DFT results

LDA gives nickel replacing palladium (NiPd) (site 1 of 3) in CuPd₃Se₆ [R3] (site fraction 1/12) a density of electronic states g(E) within roughly 0.4 eV on either side of the Fermi level of 0.462 states/eV per atom. PET-OMat-S (machine-learned potential) predicts that half-Heusler PtYbSb(110) (6.9 Å slab) has a surface energy of 1.10 J/m2. HISS gives AgRbH₂Br₄(010) [I222] (12.1 Å slab) a VBM depth below vacuum of 7.24 eV. PET-OMat-S (machine-learned potential) predicts that the neutral boron interstitial (Bᵢ) in SnAlCu₁₄ [Amm2] (48-site supercell, all Δμ = 0 relative to the elemental phases) has an energy of formation of 1.56 eV. HSE06+D3 gives ScPoBr [Pmmn] a calculated bandgap of 0.81 eV. PET-MAD-S 1.6 (machine-learned potential) predicts that the neutral zinc vacancy (VZn) (5-fold site) in InZn₃Pd₄Sr₂ [P4̄m2] (30-site supercell, all Δμ = 0 relative to the elemental phases) has an energy of formation of 1.30 eV. r²SCAN predicts that Ga₂SiSe [I4̄2d] has a bulk modulus B_0 of 65 GPa. HSE03 predicts that CrTi₃HfN₄ [Cm] has a magnetic moment per atom of 0.14 μB per atom. AM05 predicts that As substituting for Se (next to 1 Cu and 2 Ga) in CuInGa4Se8 [P-42m] (1 in 16) has a calculated energy of the lowest unoccupied state relative to the highest occupied state of 0.000 eV. BEEF-vdW gives the neutral strontium vacancy (VSr) in Ga₃Pd₂Sr [P6/mmm] (36-atom host supercell) a density of electronic states g(E) within roughly 0.4 eV on either side of the Fermi level of 0.496 states/eV per atom. PET-OMat-S (machine-learned potential) predicts that Sc₆Te₅ [C2/m] has an atomic volume of 25.9 A^3/atom. r2SCAN+D3(BJ)-ATM predicts that BeZnGe2As4 [I-4] has an enthalpy of formation of -0.22 eV/atom. BLYP predicts that Pb substituting for Al in Ni4Al [C2/m] (1 in 6) has a density of electronic states g(E) within roughly 0.4 eV on either side of the Fermi level of 1.300 states/eV per atom. r2SCAN+SOC gives a two-dimensional (2D) nanosheet of ordered HfS₀.₅Te₁.₅ [C2/m] (layer count 2) a density of electronic states g(E) within roughly 0.2 eV on either side of the Fermi level of 0.158 states/eV per atom. rMS-RPBEl predicts that the neutral silver vacancy (VAg) (6-fold site) in Al₇Ag₄Ca₃ [P1̄] (28-site supercell, all Δμ = 0 relative to the elemental phases) (remark: doubtful: it includes the strain energy of another functional's geometry) has an energy of formation of 1.17 eV. HSE predicts that a neutral zirconium-on-scandium antisite defect (ZrSc) in Zn₂ZrSc [Fm3̄m] (32-atom host supercell) has a density of electronic states g(E) within roughly 0.4 eV on either side of the Fermi level of 0.565 states/eV per atom. N12 predicts that RhCo3 [P4/mmm] has an atomic volume of 11.4 A^3/atom. r²SCAN predicts that a neutral Se interstitial in Mn4CrSe8 [R-3m] (26-atom cell) has a density of electronic states g(E) within roughly 0.4 eV on either side of the Fermi level of 0.362 states/eV per atom, an electron spin polarization in an energy window around E_F of 32.70 %, a total magnetization of the cell of 36.14 Bohr magnetons and a highest spin moment of any atom of 4.163 Bohr magnetons. GGA-PBEsol gives the neutral francium vacancy (VFr) (next to 1 Au and 5 Cl) in AuFr₄Cl₃ [Cmmm] (32-atom host supercell) (remark: doubtful: the moment doesn't fit the electron count, so bands are partly filled on this k-mesh) a total magnetization of the cell of 0.581 Bohr magnetons and a highest spin moment of any atom of 0.174 Bohr magnetons. r²SCAN gives SnPd₂Ti₂(101̄1) [R3̄m] (11.1 Å slab) an electron work function of 3.93 eV. GGA-PBEsol gives Ag₂GeO₃(100) [Cmc2₁] (9.7 Å slab) an EA of 5.07 eV. r²SCAN gives Cu₃NiCo₂ [P3m1] a magnetic moment per atom of 0.73 μB per atom. HSE predicts that cobalt replacing tantalum (CoTa) in fergusonite TaLuO₄ [C2/c] (site fraction 1/4) has a substitution energy of 10.04 eV. GGA-PBEsol gives In₂Sr₃P₄(001) [Pnnm] (6.4 Å slab) a VBM depth below vacuum of 3.89 eV.